Simulation summary

When C (carbon) (Fd3̄m) (+4.5% [001] uniaxial strain) is calculated with PET-MAD-S 1.6 (machine-learned potential), the energy relative to the unstrained structure is 34.52 meV/atom and the uniaxial stress (tension positive) is 43.91 GPa.
When unstrained NbCr2 (C15, Fd-3m) is measured, the density is 7.7 g/cm³ (298 K). When unstrained NbCr2 (C15, Fd-3m) is measured, a = 6.98 Å. When C15 NbCr₂ (Fd3̄m) (-1% isotropic strain within the (111) plane) is calculated with DFT (PBE), the length of lattice vector a is 6.920 Å, the theoretical density is 7.895 g/cc, the average nearest-neighbour interatomic distance is 2.576 Å, the min. Nb–1NN distance is 2.851 Å, the maximum distance from Nb to its first-shell neighbors is 3.036 Å and the lattice strain perpendicular to the (111) planes is 1.087 %.